Calculated properties

Calculations on the (010) surface of Cu2HgSiSSe3 in Cm (12.0 Å film) with MS-PBEl yield a conduction band minimum below the vacuum level of 4.62 eV.
Calculations on the Sr3InAlSi2(010) surface in Imm2 (11.9 Å film) with SOGGA (remark: doubtful: it includes the strain energy of another functional's geometry) yield a specific surface energy of 0.89 J m⁻².
Calculations on the ordered Hf0.2Ti0.8N(110) surface in I4/mmm (4.3 Å film) with AM05 yield a calculated band-gap energy of 0.00 eV.
Calculations on a two-dimensional structure of PtPdTe3Se in P3m1 (1 layer) with HSE06+D3(BJ) (remark: doubtful: it includes the strain energy of another functional's geometry) yield a ΔH_f of -0.24 eV per atom.
With HISS, we obtain for the AgIn2SbTe2(110) surface in Cmc2_1 (13.7 Å film) an ionization potential (IP) of 5.02 eV.
With r2SCAN+SOC, we obtain for Si_As in BaCu4As2 in R-3m (1 in 8) (remark: doubtful: it includes the strain energy of another functional's geometry) a ΔE_sub of 0.64 eV.
With HSE06+D3(BJ), we obtain for Hg_Cd in Cd2SnBr6 in C2/m (1 in 8) a ΔE_sub of 1.41 eV.
Calculations on Cl substituting for O in Ba2ScBiO6 in R-3 (1 in 18) with SevenNet-l3i5+D3(BJ) (machine-learned potential) yield a ΔE_sub of 1.42 eV.
With r2SCAN+rVV10, we obtain for a neutral Te vacancy (site 2 of 4) in Cd3Hg3S2Te4 in Pm (24-atom cell, from the pure elements) a formation energy of 1.64 eV.
With LAK, we obtain for ordered Lu2Sn0.5Ge0.5Te in I-4 (remark: doubtful: it includes the strain energy of another functional's geometry) a ΔH_f of -0.53 eV per atom.
Calculations on the BeCu(110) surface in Pm-3m (3.8 Å film) with LDA (remark: doubtful: it includes the strain energy of another functional's geometry) yield a specific surface energy of 2.13 J m⁻².
Calculations on Rh_Si in InSiTe3 in P-31m (1 in 6) with HSE yield a calculated occupied-unoccupied gap of 0.000 eV.
With r²SCAN, we obtain for Rh substituting for Si (4-fold site) in gamma-Si3N4 in Fd-3m (16.7% Rh) (remark: doubtful: the moment doesn't fit the electron count, so bands are partly filled on this k-mesh) a total spin moment m_s of the cell of 0.760 μ_B and a largest local spin magnetic moment μ_spin of 0.477 μ_B.
Calculations on V_Th[0] in Rb2CaThSe4 in P2/m (32-atom cell, from the pure elements) with PET-OMat-S (machine-learned potential) yield a formation energy of 9.79 eV.
With GGA-PBEsol, we obtain for the CaScTaIr2(100) surface in I-4m2 (4.3 Å film) an E_vac − E_F of 3.44 eV.
Calculations on the Pd5Ag(010) surface in Cmmm (11.7 Å film) with r²SCAN yield a mean NN distance of 2.765 angstrom, a geometric slab thickness excluding atomic radii of 9.870 angstrom and a smallest interatomic separation of 2.758 angstrom.
With optB88-vdW, we obtain for MgTi4Rh5 in P4/mmm a density of states N(E) averaged over approximately E_F ± 0.2 eV of 0.991 states/eV per atom.
Calculations on Mg2CdSe2Te in Cmc21 with GGA-PBEsol yield a bulk elastic modulus of 45 GPa.
Calculations on V5Ir in Cmmm with PET-MAD-S 1.6 (machine-learned potential) (remark: without LO-TO splitting) yield a highest-frequency Γ mode without LO–TO splitting of 279 cm-1.
With HISS, we obtain for the PdNiCu2(10-10) surface in R-3m (6.0 Å film) (remark: doubtful: it includes the strain energy of another functional's geometry) a specific surface energy of 1.33 J m⁻².
With GGA-PBEsol, we obtain for the strontium molybdate(001) surface in P2_1/c (10.5 Å film) (remark: doubtful: the cell isn't fully relaxed) an ionization potential (IP) of 7.34 eV.
Calculations on the MgLa2Al(110) surface in Fm-3m (10.8 Å film) with r²SCAN yield a mean NN distance of 3.278 angstrom, a geometric slab thickness excluding atomic radii of 8.572 angstrom and a smallest interatomic separation of 3.230 angstrom.
With GGA-PBEsol, we obtain for CaPd4Ga2Al in R-3m (remark: doubtful) a density of states N(E) averaged over approximately E_F ± 0.4 eV of 0.353 states/eV per atom.
With r²SCAN, we obtain for Cu10Zn8InSn in I4/mmm a mass density of 8.631 g/cm³, a mean NN distance of 2.558 angstrom, a mean bond length at the In site for 14-fold coordination of 2.930 angstrom and a mean bond length at the Sn site for 14-fold coordination of 2.933 angstrom.
With HSE, we obtain for a neutral Si-on-Ag antisite (site 4 of 4) in CaAg4Al8Si in P4mm (28-atom cell) a density of states N(E) averaged over approximately E_F ± 0.4 eV of 0.235 states/eV per atom.
With SOGGA, we obtain for InGa5N5Sb in P3m1 a density of states N(E) averaged over approximately E_F ± 0.4 eV of 0.113 states/eV per atom.
Calculations on TiCoSi4 in R-3m with optB86b-vdW yield a calculated band-gap energy of 0.00 eV.
With r2SCAN+SOC, we obtain for Bi_Sc[0] (site 3 of 3) in Sc4BiSe3 in Pmmm (32-atom cell, from the pure elements) (remark: doubtful: it includes the strain energy of another functional's geometry) a formation energy of 4.28 eV.
With HSE, we obtain for Ag_In[0] (next to 7 Au and 1 In) in Au6AgIn3 in P2_1/m (40-atom cell) a density of states N(E) averaged over approximately E_F ± 0.4 eV of 0.267 states/eV per atom.
Calculations on V_Mg[0] (site 3 of 3) in Mg5In in Cmmm (36-atom cell, In-rich) with LDA (remark: doubtful: it includes the strain energy of another functional's geometry) yield a formation energy of 0.77 eV.
Calculations on Zr substituting for Hf in Hf3N in P6322 (1 in 18) with mBEEF yield a density of states N(E) averaged over approximately E_F ± 0.4 eV of 0.509 states/eV per atom.
With LDA, we obtain for the TbAgTe2(100) surface in P-42_1m (6.9 Å film) (remark: not the ground state) a largest local spin magnetic moment μ_spin of 6.100 μ_B.